Calculated properties

Compound, System, Method, Remark, net growth per cycle of iridium at a deposition temperature of 400 °C [atoms/nm²]
"two-step (AB) thermal ALD of Ir on single-crystal Ir(111), A = Ir(CH2CHCH2)(CO)3, B = O2", "doses: 10 Pa for 2 s then 100 Pa for 10 s, with 5 s purges", a mean-field microkinetic model on optB88-vdW//rev-vdW-DF2 (worse than guessing on published processes), "this model missed its lab check; the model has no sink for the precursor's carbon, so any that stays limits growth; unlimited, CVD-like growth from an endless supply of gas, with solid C favoured; the outcome rests on a by-product's vapour pressure, which is very unsure", 1400